Relaxed structures from a DFT study of an O vacancy holding one H in amorphous In-Ge oxide (In:Ge = 5:1)

They can include metastable forms and reference structures, such as a clean host or a free molecule. Learned potentials proposed many of the starting structures, and made any amorphous part.

A periodic cell (Ge10HIn50O94, charge +1), relaxed in r2SCAN:
155
Lattice="12.7731 0 0 0 12.7731 0 0 0 12.7731" pbc="T T T"
O 12.385 8.929 0.026
In 1.221 0.516 0.079
In 4.204 1.956 0.055
O 1.757 6.662 0.197
O 3.307 9.476 0.222
O 4.195 4.17 0.307
O 4.703 6.645 0.356
O 6.085 1.026 0.469
O 0.583 4.093 0.501
In 9.259 5.062 0.594
O 6.088 8.951 0.591
O 12.132 1.116 0.793
O 11.008 6.262 0.829
Ge 4.452 8.284 0.817
O 0.86 11.263 0.769
O 10.14 3.239 0.926
O 7.398 3.852 1.02
In 9.148 11.153 1.1
In 8.553 1.949 1.36
In 0.303 5.981 1.529
O 9.479 9.015 1.499
In 12.029 3.091 1.729
In 7.766 7.8 1.687
In 2.859 11.261 1.685
O 9.644 0.255 1.894
In 0.161 9.75 2.061
O 7.316 11.25 2.079
O 4.138 2.291 2.195
O 1.865 0.553 2.279
In 6.169 0.234 2.397
In 3.692 4.538 2.413
O 11.243 10.88 2.443
O 8.489 5.976 2.483
O 4.047 8.139 2.54
O 0.591 7.801 2.603
O 4.457 11.855 2.776
In 11.473 0.166 2.901
O 2.303 6.026 2.942
O 7.324 1.886 3.143
O 5.453 5.453 3.077
O 2.054 9.787 3.072
Ge 2.776 1.72 3.196
In 7.251 4.209 3.168
O 12.163 4.896 3.15
Ge 2.305 7.871 3.19
O 2.11 3.36 3.434
O 11.983 2.065 3.498
O 6.992 8.385 3.47
O 9.324 3.772 3.632
In 10.148 5.667 3.782
In 10.414 9.512 3.834
In 7.086 10.44 3.988
In 5.295 7.378 4.155
O 10.762 7.538 4.154
O 6.385 12.457 4.587
O 3.469 1.173 4.715
O 9.032 10.715 4.655
In 0.789 4.452 4.756
O 10.189 0.592 4.936
In 10.476 2.688 4.904
O 3.069 7.768 4.89
O 12.28 9.516 4.865
In 4.341 11.946 4.85
O 12.747 12.435 4.913
O 5.207 9.801 4.975
O 6.672 3.629 5.084
In 7.289 1.506 5.421
O 0.742 6.467 5.626
O 6.409 6.473 5.699
O 9.343 5.896 5.822
In 0.889 10.71 5.757
O 11.878 3.81 5.925
Ge 11.451 0.059 6.013
In 11.763 7.773 6.015
O 2.863 11.117 5.954
O 4.26 4.523 6.198
Ge 5.959 4.807 6.17
Ge 2.08 7.386 6.333
O 7.387 9.495 6.421
In 3.735 2.405 6.477
O 8.946 2.676 6.493
O 1.853 3.569 6.472
In 8.195 7.521 6.546
O 9.964 8.751 6.743
Ge 5.665 9.747 6.692
O 5.66 1.495 6.814
In 9.051 10.824 6.8
O 1.14 8.77 6.934
O 8.18 0.033 7.134
O 11.057 11.479 7.051
O 5.263 11.332 7.343
O 11.7 1.191 7.403
In 8.938 4.683 7.416
O 5.247 8.291 7.487
In 0.11 3.003 7.582
O 2.718 1.042 7.662
O 6.805 4.57 7.712
O 2.955 6.811 7.729
In 3.112 11.804 7.928
O 0.937 11.395 7.953
O 11.552 7.195 8.121
In 2.64 4.799 8.19
O 0.549 5.111 8.188
In 6.364 0.169 8.266
In 9.284 1.563 8.265
O 8.579 6.663 8.473
O 4.022 3.316 8.627
O 10.18 3.628 8.773
O 8.892 10.222 8.832
In 10.235 8.649 8.949
In 12.026 12.263 8.943
In 1.022 9.519 8.963
O 3.235 9.948 9.139
Ge 12.619 6.315 9.195
O 7.405 2.012 9.284
In 4.348 8.153 9.254
O 0.942 2.479 9.395
In 5.957 3.582 9.406
O 10.163 0.3 9.703
In 2.957 1.762 9.681
O 11.775 10.136 9.664
O 3.86 12.613 9.78
O 0.715 7.633 9.947
O 6.95 12.165 10.114
Ge 10.536 4.168 10.423
O 2.247 4.768 10.364
In 8.914 11.439 10.45
O 11.856 5.383 10.499
In 7.89 6.682 10.477
O 6.365 8.35 10.461
O 6.217 5.263 10.644
O 9.659 7.909 10.829
O 5.138 2.272 10.928
O 3.421 7.557 10.903
O 1.449 10.195 10.994
O 12.682 12.752 11.01
In 3.348 11.1 11.088
O 11.43 2.863 11.156
In 0.743 3.553 11.227
O 9.138 4.844 11.175
In 6.882 1.121 11.279
H 5.341 10.601 11.428
Ge 6.483 9.582 11.698
In 12.315 10.784 11.743
O 2.276 2.049 11.805
In 1.587 8.298 11.825
In 10.814 0.941 11.859
In 3.236 5.678 11.863
O 8.014 10.298 12.023
O 8.748 1.186 12.145
O 10.349 11.5 12.114
In 6.136 5.103 12.729
O 7.767 6.6 12.704
In 10.521 8.012 12.666
O 3.265 12.446 12.707

A periodic cell (Ge10HIn50O94, charge +1), relaxed in HSE06:
155
Lattice="12.7731 0 0 0 12.7731 0 0 0 12.7731" pbc="T T T"
In 4.187 2.001 0.041
In 1.216 0.505 0.085
O 1.738 6.679 0.202
O 3.317 9.469 0.216
O 4.202 4.198 0.307
O 4.717 6.669 0.325
O 6.018 1.022 0.436
O 0.566 4.097 0.511
In 9.264 5.062 0.588
O 6.094 8.957 0.56
O 12.135 1.13 0.758
O 11.007 6.264 0.818
Ge 4.467 8.297 0.817
O 0.821 11.263 0.778
O 10.15 3.25 0.95
O 7.415 3.862 0.985
In 9.131 11.121 1.063
In 8.617 1.924 1.353
O 9.452 9.019 1.362
In 0.296 5.978 1.536
In 12.036 3.083 1.735
In 7.796 7.806 1.676
In 2.842 11.264 1.696
O 9.682 0.198 1.864
In 0.153 9.701 2.005
O 7.319 11.279 2.065
O 4.086 2.32 2.177
O 1.851 0.56 2.284
In 6.165 0.253 2.36
In 3.688 4.521 2.422
O 8.502 5.982 2.477
O 4.061 8.12 2.532
O 0.59 7.784 2.627
O 11.284 10.819 2.556
O 4.443 11.896 2.764
In 11.482 0.129 2.898
O 2.324 6.027 2.905
O 5.472 5.401 3.048
O 2.049 9.756 3.022
O 7.36 1.887 3.065
In 7.291 4.178 3.121
Ge 2.75 1.733 3.194
O 12.167 4.904 3.169
Ge 2.317 7.859 3.18
O 2.084 3.365 3.447
O 6.938 8.399 3.417
O 11.968 2.027 3.469
O 9.357 3.801 3.652
In 10.152 5.697 3.78
In 7.068 10.46 3.942
In 5.32 7.285 4.099
In 10.502 9.59 4.057
O 10.742 7.576 4.172
O 6.393 12.527 4.547
O 3.459 1.202 4.704
O 8.964 10.679 4.721
In 0.791 4.459 4.78
In 4.355 12.003 4.833
O 10.217 0.589 4.941
In 10.489 2.676 4.889
O 3.087 7.734 4.867
O 12.732 12.361 4.934
O 6.768 3.621 5.048
O 5.263 9.936 4.979
O 12.305 9.459 5.072
In 7.287 1.514 5.428
O 6.419 6.449 5.684
O 0.758 6.47 5.661
In 0.939 10.695 5.82
O 11.907 3.752 5.917
O 9.408 5.91 5.857
Ge 11.457 0.039 6.027
O 4.301 4.449 6.041
O 2.892 11.185 5.958
Ge 5.978 4.765 6.113
In 11.726 7.672 6.052
Ge 2.132 7.368 6.342
In 3.732 2.425 6.474
O 8.967 2.653 6.494
O 1.856 3.592 6.502
In 8.202 7.501 6.585
O 7.357 9.441 6.565
Ge 5.645 9.782 6.696
O 5.663 1.508 6.808
O 9.944 8.744 6.77
In 8.993 10.826 6.851
O 1.31 8.784 6.983
O 10.998 11.495 7.073
O 8.163 0.044 7.152
O 11.77 1.155 7.402
In 8.919 4.659 7.401
O 5.035 8.354 7.398
O 5.273 11.345 7.406
In 0.133 2.967 7.574
O 2.763 1.056 7.671
O 6.79 4.522 7.663
O 2.981 6.709 7.709
In 3.128 11.817 7.946
O 0.947 11.389 7.967
O 11.549 7.221 8.142
O 0.483 5.096 8.217
In 6.356 0.2 8.266
In 9.249 1.575 8.284
In 2.554 4.777 8.278
O 8.524 6.586 8.466
O 4.014 3.363 8.621
O 10.14 3.624 8.784
O 8.918 10.254 8.872
In 12.013 12.243 8.935
In 10.272 8.709 8.959
In 1.058 9.516 8.973
Ge 12.59 6.319 9.216
O 3.25 9.97 9.193
O 7.39 2.044 9.292
In 4.357 8.171 9.253
O 0.991 2.522 9.391
In 5.945 3.611 9.394
O 10.159 0.32 9.691
In 2.98 1.776 9.679
O 11.805 10.136 9.655
O 3.809 12.622 9.81
O 0.708 7.63 9.942
O 6.943 12.226 10.111
Ge 10.527 4.169 10.419
O 2.21 4.778 10.423
O 6.362 8.352 10.436
O 11.808 5.409 10.506
In 7.902 6.67 10.473
In 8.888 11.493 10.458
O 6.242 5.256 10.646
O 9.665 7.896 10.787
O 5.118 2.293 10.908
O 3.404 7.531 10.866
O 1.438 10.18 11.007
O 12.669 12.74 10.989
O 11.433 2.868 11.139
In 3.324 11.104 11.102
O 9.142 4.836 11.19
In 6.867 1.162 11.285
In 0.741 3.531 11.251
H 5.334 10.599 11.389
Ge 6.471 9.585 11.673
In 12.311 10.784 11.734
In 10.824 0.938 11.836
O 2.269 2.039 11.817
In 1.594 8.287 11.805
In 3.224 5.696 11.891
O 7.979 10.341 11.989
O 8.746 1.182 12.142
O 10.347 11.503 12.092
In 10.522 7.987 12.621
In 6.144 5.122 12.724
O 7.775 6.604 12.698
O 3.218 12.416 12.718
O 12.371 8.924 12.771

A periodic cell (Ge10HIn50O94, net moment 1 μB), relaxed in r2SCAN:
155
Lattice="12.7731 0 0 0 12.7731 0 0 0 12.7731" pbc="T T T"
O 5.814 0.553 0.049
O 1.771 6.775 0.231
O 4.731 6.542 0.324
O 3.326 9.362 0.302
O 4.024 4.132 0.425
O 0.609 4.168 0.392
In 9.213 5.042 0.549
O 12.36 1.18 0.651
O 0.84 11.26 0.699
O 10.923 6.299 0.779
O 6.082 8.883 0.773
O 10.254 3.297 0.885
Ge 4.443 8.159 0.868
O 7.382 3.8 1.005
In 9.282 11.249 1.182
In 0.196 6.041 1.398
In 2.852 11.164 1.544
O 9.458 9.031 1.596
In 8.887 1.979 1.713
In 12.15 3.105 1.676
In 7.758 7.742 1.737
O 10.033 0.288 1.942
In 0.151 9.663 1.928
O 4.268 1.849 2.106
O 7.402 11.402 2.066
In 6.027 0.254 2.247
O 1.746 0.423 2.374
In 3.647 4.68 2.436
O 11.329 10.855 2.406
O 8.466 5.922 2.508
O 0.488 7.746 2.625
O 3.967 7.939 2.568
In 12.037 0.117 2.684
O 4.474 11.645 2.685
O 2.015 9.718 2.968
Ge 2.817 1.591 3.123
O 7.271 1.797 3.062
In 7.178 4.215 3.113
O 12.147 4.889 3.055
O 2.157 5.959 3.084
O 5.405 5.469 3.168
Ge 2.203 7.842 3.211
O 2.235 3.275 3.291
O 12.018 2.057 3.439
O 9.292 3.653 3.509
O 6.97 8.421 3.496
In 10.133 5.608 3.776
In 10.411 9.504 3.779
In 7.095 10.482 3.952
In 5.235 7.493 4.235
O 10.676 7.509 4.174
In 0.834 4.497 4.629
O 9.045 10.723 4.633
O 6.298 12.406 4.553
O 3.495 1.103 4.667
In 10.477 2.659 4.849
In 4.271 11.817 4.754
O 2.936 7.823 4.898
O 12.22 9.508 4.855
O 12.622 12.437 4.859
O 9.964 0.656 5.007
O 6.647 3.597 5.019
O 5.105 9.68 5.054
In 7.262 1.433 5.418
O 0.646 6.432 5.594
O 6.319 6.481 5.716
O 11.856 3.866 5.794
O 9.217 5.857 5.762
In 0.777 10.721 5.783
Ge 11.298 0.066 5.929
O 2.75 11.159 5.88
In 11.7 7.772 6.017
Ge 5.93 4.778 6.106
O 4.239 4.452 6.199
Ge 1.958 7.374 6.324
O 7.35 9.524 6.304
In 3.707 2.344 6.41
O 1.825 3.527 6.396
O 8.902 2.705 6.47
In 8.113 7.52 6.541
O 5.64 1.534 6.798
O 9.892 8.741 6.757
Ge 5.65 9.715 6.757
In 8.965 10.823 6.798
O 0.921 8.698 6.911
O 10.96 11.493 6.998
O 8.051 0.027 7.197
O 11.614 1.207 7.326
In 8.91 4.695 7.41
O 5.247 11.319 7.366
In 0.025 3.059 7.481
O 2.674 0.94 7.592
O 6.781 4.561 7.646
O 2.947 6.782 7.601
O 5.516 8.319 7.752
O 0.849 11.413 7.897
In 3.09 11.717 7.91
In 2.661 4.815 8.131
O 11.44 7.098 8.111
In 9.246 1.553 8.203
O 0.552 5.101 8.166
In 6.211 0.251 8.363
O 8.529 6.678 8.467
O 3.075 9.77 8.603
O 4.01 3.279 8.665
O 10.182 3.623 8.722
O 8.789 10.225 8.845
In 10.167 8.631 8.917
In 0.985 9.498 8.924
In 11.933 12.256 8.863
Ge 12.585 6.302 9.169
O 7.381 2.087 9.293
O 0.831 2.474 9.295
In 5.946 3.702 9.377
In 2.803 1.748 9.513
In 4.465 8.485 9.473
O 11.667 10.132 9.569
O 4.306 0.199 9.654
O 10.069 0.309 9.711
O 0.655 7.607 9.939
O 2.256 4.733 10.335
O 6.925 12.315 10.308
Ge 10.501 4.137 10.39
O 11.852 5.314 10.469
O 6.166 5.451 10.53
In 7.83 6.784 10.494
In 8.871 11.404 10.495
H 4.407 10.297 10.61
O 6.381 8.482 10.661
O 3.4 7.496 10.835
O 9.632 7.912 10.812
O 1.424 10.199 10.869
O 12.641 12.729 10.893
O 11.396 2.82 11.106
In 0.693 3.568 11.132
O 9.078 4.771 11.129
In 7.153 1.44 11.353
O 5.624 2.898 11.385
In 4.882 11.886 11.389
O 2.319 2.034 11.612
In 12.311 10.699 11.603
In 1.723 8.406 11.763
In 10.843 0.921 11.882
In 3.156 5.682 11.872
Ge 6.497 9.688 11.945
O 10.396 11.514 12.104
O 8.14 10.238 12.152
O 8.819 1.157 12.439
In 1.282 0.365 12.504
In 6.088 4.879 12.547
O 7.769 6.564 12.714
In 10.415 8.079 12.676
O 3.29 12.513 12.675
In 4.16 2.002 12.758
O 12.326 8.897 12.752

A periodic cell (Ge10HIn50O94, net moment 1 μB), relaxed in HSE06:
155
Lattice="12.7731 0 0 0 12.7731 0 0 0 12.7731" pbc="T T T"
O 5.801 0.572 0.052
O 1.733 6.777 0.19
O 4.741 6.561 0.294
O 3.348 9.349 0.29
O 0.584 4.156 0.406
O 4.022 4.16 0.425
In 9.217 5.055 0.562
O 12.318 1.169 0.654
O 0.857 11.258 0.688
O 10.942 6.295 0.781
O 6.102 8.882 0.751
O 10.227 3.308 0.932
Ge 4.47 8.165 0.866
O 7.377 3.845 1
In 9.263 11.22 1.156
In 0.215 6.032 1.425
In 2.868 11.151 1.512
O 9.47 9.034 1.568
In 8.878 1.95 1.669
In 12.126 3.103 1.677
In 7.785 7.752 1.736
O 9.985 0.245 1.939
In 0.162 9.665 1.894
O 4.257 1.893 2.102
O 7.393 11.401 2.065
In 6.032 0.26 2.238
O 1.746 0.477 2.328
In 3.653 4.666 2.446
O 11.354 10.841 2.432
O 8.476 5.936 2.514
O 0.494 7.763 2.613
O 3.999 7.95 2.561
In 11.966 0.114 2.697
O 4.456 11.689 2.671
O 2.032 9.707 2.917
O 7.279 1.802 3.006
O 2.174 5.987 2.991
Ge 2.813 1.61 3.112
In 7.197 4.206 3.104
O 12.15 4.884 3.077
O 5.41 5.446 3.17
Ge 2.22 7.843 3.176
O 2.24 3.294 3.323
O 11.978 2.045 3.421
O 6.957 8.431 3.467
O 9.294 3.691 3.554
In 10.124 5.628 3.798
In 10.433 9.519 3.806
In 7.086 10.488 3.937
In 5.264 7.464 4.213
O 10.659 7.524 4.205
O 6.298 12.43 4.537
O 3.476 1.104 4.654
In 0.802 4.462 4.657
O 9.015 10.675 4.653
In 4.273 11.833 4.732
In 10.458 2.652 4.852
O 2.929 7.804 4.865
O 12.207 9.513 4.91
O 12.618 12.419 4.864
O 9.995 0.655 5.026
O 6.67 3.581 5.005
O 5.151 9.716 5.043
In 7.233 1.435 5.447
O 0.637 6.413 5.576
O 6.321 6.46 5.71
O 11.867 3.797 5.81
O 9.226 5.851 5.797
In 0.792 10.717 5.783
O 2.759 11.167 5.858
Ge 11.32 0.065 5.951
In 11.701 7.775 6.035
Ge 5.928 4.754 6.085
O 4.252 4.399 6.157
Ge 1.958 7.346 6.29
In 3.694 2.332 6.404
O 1.825 3.516 6.413
O 7.356 9.486 6.377
O 8.89 2.677 6.488
In 8.131 7.503 6.577
O 5.616 1.513 6.801
O 9.894 8.734 6.793
Ge 5.651 9.717 6.755
In 8.957 10.813 6.813
O 0.955 8.677 6.902
O 10.932 11.509 7.013
O 8.028 0.019 7.212
O 11.673 1.181 7.34
In 8.881 4.673 7.419
O 5.246 11.308 7.387
In 0.051 3.023 7.491
O 2.94 6.721 7.545
O 2.695 0.934 7.616
O 6.762 4.527 7.63
O 5.425 8.324 7.725
O 0.842 11.396 7.877
In 3.084 11.712 7.885
O 11.447 7.116 8.116
In 9.202 1.545 8.224
In 2.63 4.802 8.161
O 0.533 5.088 8.167
In 6.191 0.246 8.372
O 8.499 6.633 8.478
O 3.07 9.808 8.642
O 4.001 3.302 8.688
O 10.123 3.61 8.753
In 10.198 8.662 8.934
In 0.998 9.492 8.914
O 8.822 10.243 8.863
In 11.935 12.242 8.86
Ge 12.582 6.299 9.161
O 7.35 2.086 9.298
O 0.865 2.495 9.31
In 5.936 3.714 9.384
In 2.82 1.753 9.528
In 4.468 8.523 9.484
O 11.69 10.139 9.566
O 4.326 0.231 9.675
O 10.072 0.315 9.696
O 0.665 7.6 9.912
O 6.928 12.327 10.315
Ge 10.499 4.138 10.396
O 2.244 4.743 10.361
O 11.842 5.314 10.447
O 6.206 5.438 10.543
In 7.848 6.786 10.502
In 8.867 11.426 10.494
O 6.392 8.498 10.649
H 4.464 10.295 10.668
O 3.403 7.493 10.808
O 9.643 7.92 10.805
O 1.41 10.177 10.864
O 12.649 12.729 10.893
O 11.403 2.832 11.115
In 0.699 3.571 11.149
O 9.104 4.787 11.16
In 7.135 1.446 11.351
O 5.621 2.905 11.393
In 4.871 11.917 11.395
O 2.322 2.028 11.631
In 12.319 10.712 11.597
In 1.734 8.399 11.736
In 10.852 0.917 11.847
In 3.15 5.703 11.879
Ge 6.507 9.693 11.936
O 8.136 10.265 12.139
O 10.394 11.526 12.089
O 8.829 1.197 12.394
In 6.086 4.893 12.549
In 1.275 0.386 12.557
O 7.802 6.593 12.718
In 10.431 8.056 12.666
O 12.302 8.926 12.74
O 3.281 12.507 12.668
In 4.16 2.032 12.764

A periodic cell (Ge10HIn50O94, charge -1), relaxed in r2SCAN:
155
Lattice="12.7731 0 0 0 12.7731 0 0 0 12.7731" pbc="T T T"
O 7.806 6.547 0.004
O 1.881 6.687 0.248
In 6.17 5.071 0.335
O 4.848 6.792 0.267
O 5.982 1.157 0.428
O 0.576 4.081 0.417
O 4.131 4.182 0.404
O 3.287 9.378 0.428
Ge 6.281 10.898 0.378
In 9.339 4.958 0.506
O 12.273 1.103 0.629
O 10.336 3.122 0.701
O 11.021 6.244 0.788
O 0.702 11.284 0.849
O 7.637 3.665 0.971
Ge 4.55 8.314 1.01
O 6.141 9.064 1.033
In 9.328 11.165 1.131
In 0.306 5.942 1.382
In 8.838 1.897 1.512
O 9.395 9.016 1.491
In 2.792 11.213 1.612
In 12.131 3.03 1.72
In 7.753 7.721 1.857
In 0.125 9.54 1.949
O 9.899 0.181 1.996
O 7.253 11.487 1.973
O 4.145 2.054 2.194
O 1.726 0.435 2.355
In 5.929 0.579 2.434
O 8.614 5.889 2.447
O 5.743 5.149 2.523
O 11.296 10.714 2.525
In 3.798 4.487 2.581
O 0.55 7.636 2.65
In 11.988 12.758 2.603
O 4.046 7.945 2.695
O 4.386 11.885 2.717
O 1.973 9.677 3.029
O 12.264 4.846 3.068
O 2.333 5.901 3.14
Ge 2.686 1.646 3.156
In 7.481 4.137 3.162
Ge 2.264 7.761 3.248
O 7.389 1.933 3.273
O 2.103 3.305 3.281
O 12.049 1.868 3.386
O 9.602 3.585 3.389
O 6.92 8.465 3.616
In 10.311 5.597 3.67
In 7.031 10.568 3.859
In 10.376 9.575 4.037
O 10.403 7.572 4.118
O 6.321 12.534 4.484
In 5.116 7.947 4.609
O 3.392 1.237 4.712
In 0.955 4.577 4.697
O 8.861 10.706 4.794
In 4.2 12.065 4.786
O 12.525 12.169 4.836
In 10.669 2.652 4.874
O 5.187 10.087 4.914
O 9.982 0.64 5.047
O 2.934 7.822 4.957
O 4.765 4.231 5.238
O 7.62 4.66 5.17
O 12.006 9.283 5.297
In 7.608 1.212 5.434
O 0.657 6.51 5.582
O 12.396 3.303 5.745
O 10.406 5.462 5.82
In 0.765 10.499 5.81
O 2.674 11.214 5.843
Ge 6.121 4.989 5.999
O 6.121 6.772 6.008
Ge 11.276 12.688 5.95
In 11.284 7.399 6.093
In 3.95 2.571 6.355
O 8.991 2.638 6.429
O 2.177 3.797 6.369
Ge 1.985 7.312 6.423
O 5.837 1.662 6.694
Ge 5.346 10.112 6.71
O 7.012 9.734 6.935
O 9.455 8.586 6.991
O 4.522 8.66 7.023
In 8.852 10.744 6.961
O 10.846 11.388 7.046
In 8.951 4.713 7.109
O 1.261 8.753 7.076
O 8.093 0.03 7.241
In 0.724 2.345 7.195
O 4.997 11.758 7.154
O 11.814 0.991 7.316
O 2.575 1.224 7.451
In 7.488 7.714 7.484
O 6.695 4.609 7.622
O 3.065 6.616 7.626
In 2.864 11.924 7.835
O 0.788 11.387 7.903
O 0.518 5.388 8.073
O 11.503 7.38 8.221
In 6.242 0.37 8.312
In 9.233 1.66 8.302
O 4.106 3.427 8.437
In 2.432 4.737 8.36
O 8.662 6.305 8.516
O 10.063 3.633 8.671
In 11.826 12.159 8.894
In 4.308 8.127 9.028
In 1.069 9.548 9.024
O 3.174 10.029 8.965
O 8.905 10.349 9.05
In 10.188 8.74 9.072
O 1.208 2.797 9.181
Ge 12.587 6.431 9.207
O 7.376 2.161 9.334
O 6.363 7.702 9.269
In 5.951 3.753 9.401
In 3.099 1.9 9.644
O 3.787 12.718 9.584
O 10.066 0.346 9.715
O 11.798 10.112 9.682
O 0.668 7.697 10.057
O 6.805 12.373 10.157
Ge 10.54 4.164 10.264
O 11.861 5.373 10.445
O 2.346 4.764 10.479
In 7.779 6.548 10.518
O 3.416 7.54 10.741
In 8.7 11.561 10.651
O 5.019 2.309 10.82
O 11.493 2.824 10.909
O 6.158 5.137 10.932
O 9.506 7.889 10.851
H 5.061 10.008 10.95
In 3.684 11.065 10.929
O 12.666 12.719 10.867
O 9.177 4.78 11.138
O 1.572 10.248 11.063
In 0.734 3.604 11.151
In 6.903 1.341 11.331
O 2.241 2.065 11.703
In 12.343 10.724 11.7
In 10.83 0.99 11.788
In 1.756 8.322 11.829
In 3.419 5.755 11.867
O 10.432 11.502 12.092
O 8.751 1.034 12.244
O 7.891 10.664 12.358
In 1.241 0.394 12.527
O 3.192 12.39 12.601
In 10.394 7.992 12.682
In 4.117 2.051 12.763
O 12.336 8.851 12.75

A periodic cell (Ge10HIn50O94, charge -1), relaxed in HSE06:
155
Lattice="12.7731 0 0 0 12.7731 0 0 0 12.7731" pbc="T T T"
O 7.79 6.536 0.008
O 1.832 6.664 0.205
In 6.168 5.072 0.331
O 4.811 6.768 0.29
O 5.991 1.154 0.419
O 0.548 4.074 0.418
O 4.134 4.18 0.396
O 3.273 9.353 0.442
Ge 6.248 10.897 0.387
In 9.334 4.971 0.52
O 12.24 1.091 0.622
O 10.308 3.139 0.752
O 11.022 6.247 0.765
O 0.688 11.287 0.858
O 7.639 3.68 0.98
Ge 4.549 8.306 1.008
O 6.139 9.04 0.991
In 9.299 11.143 1.098
In 0.29 5.938 1.382
O 9.373 9.013 1.413
In 8.804 1.882 1.453
In 2.788 11.213 1.617
In 12.113 3.026 1.714
In 7.758 7.729 1.843
In 0.129 9.542 1.938
O 9.852 0.158 1.958
O 7.239 11.464 1.979
O 4.166 2.049 2.179
O 1.749 0.471 2.325
In 5.928 0.572 2.427
O 5.75 5.115 2.516
O 8.627 5.911 2.454
O 11.295 10.692 2.546
In 3.804 4.506 2.566
O 0.578 7.644 2.619
In 11.916 12.749 2.586
O 4.057 7.964 2.699
O 4.373 11.893 2.727
O 1.972 9.675 3.02
Ge 2.716 1.653 3.143
O 12.268 4.848 3.071
O 2.357 5.918 3.119
In 7.504 4.143 3.16
Ge 2.279 7.767 3.241
O 7.406 1.927 3.251
O 2.149 3.315 3.294
O 12.027 1.848 3.359
O 9.611 3.633 3.447
O 6.904 8.487 3.585
In 10.316 5.62 3.694
In 7.045 10.576 3.867
O 10.444 7.596 4.122
In 10.418 9.598 4.098
O 6.327 12.541 4.475
In 5.126 7.971 4.612
O 3.413 1.237 4.697
In 0.964 4.571 4.697
O 8.862 10.681 4.814
In 4.206 12.067 4.786
O 12.52 12.133 4.836
In 10.685 2.648 4.866
O 5.216 10.1 4.947
O 2.946 7.823 4.951
O 10.02 0.649 5.055
O 7.599 4.649 5.173
O 4.754 4.248 5.277
In 7.612 1.229 5.415
O 12.009 9.287 5.372
O 0.684 6.498 5.577
O 12.414 3.285 5.728
O 10.388 5.495 5.84
In 0.785 10.498 5.831
O 2.687 11.226 5.853
Ge 6.117 5.004 6.007
O 6.139 6.787 5.996
Ge 11.304 12.689 5.957
In 11.278 7.402 6.116
In 3.953 2.572 6.354
O 8.998 2.636 6.433
O 2.179 3.792 6.377
Ge 2.003 7.303 6.418
O 5.843 1.658 6.668
Ge 5.359 10.122 6.737
O 9.447 8.587 7.022
O 4.545 8.67 7.048
O 7.018 9.748 6.983
In 8.86 10.743 6.974
In 8.942 4.708 7.107
O 1.287 8.742 7.077
O 10.836 11.413 7.056
O 8.112 0.041 7.211
In 0.747 2.347 7.192
O 4.998 11.756 7.199
O 11.878 0.971 7.308
O 2.588 1.226 7.439
In 7.479 7.722 7.505
O 6.681 4.606 7.621
O 3.082 6.606 7.614
In 2.858 11.928 7.845
O 0.792 11.369 7.904
O 0.551 5.415 8.074
O 11.496 7.375 8.234
In 6.287 0.379 8.264
In 9.22 1.671 8.305
O 4.101 3.415 8.448
In 2.445 4.739 8.36
O 8.632 6.288 8.505
O 10.041 3.63 8.693
In 11.833 12.151 8.891
In 4.315 8.136 9.046
In 1.074 9.539 9.021
O 3.166 10.016 8.973
In 10.198 8.75 9.082
O 8.933 10.363 9.056
O 1.205 2.791 9.182
Ge 12.593 6.433 9.205
O 7.359 2.155 9.318
O 6.362 7.7 9.285
In 5.944 3.747 9.397
O 3.652 12.706 9.629
O 10.074 0.351 9.688
In 3.083 1.903 9.653
O 11.81 10.114 9.68
O 0.665 7.698 10.052
O 6.807 12.381 10.11
Ge 10.546 4.161 10.274
O 11.877 5.352 10.418
O 2.357 4.737 10.48
In 7.786 6.533 10.515
In 8.692 11.571 10.637
O 3.414 7.517 10.738
O 5.013 2.291 10.817
O 9.505 7.883 10.841
O 11.49 2.828 10.934
O 6.197 5.107 10.929
In 3.634 11.064 10.94
O 12.661 12.709 10.876
H 5.026 10.034 10.981
O 1.557 10.225 11.067
In 0.739 3.595 11.156
O 9.209 4.802 11.155
In 6.88 1.316 11.308
O 2.238 2.059 11.726
In 12.341 10.727 11.699
In 10.834 0.968 11.758
In 1.762 8.311 11.817
In 3.391 5.745 11.877
O 10.417 11.497 12.071
O 8.752 1.071 12.19
O 7.851 10.727 12.342
In 1.231 0.402 12.561
O 3.159 12.367 12.616
In 10.405 7.984 12.658
O 12.318 8.87 12.749
In 4.125 2.059 12.761
